Calculated properties

DFT-r2SCAN run on orthorhombic BaSn2O3 (Pnn2) finished: formation energy = -1.95 eV per atom
DFT-r2SCAN run on tetragonal PrOsPO (P4/nmm) finished: electronic density of states at the Fermi level N(EF) = 0.18 per eV per atom